First-principles data

[PET-OMat-S (machine-learned potential)] NbCo2Pt in P4/mmm, -2% uniaxial strain along [110]: energy difference ΔE with respect to the unstrained lattice = 6.008 meV/atom, longitudinal stress in uniaxial tension (+) or compression (−) = -7.326 GPa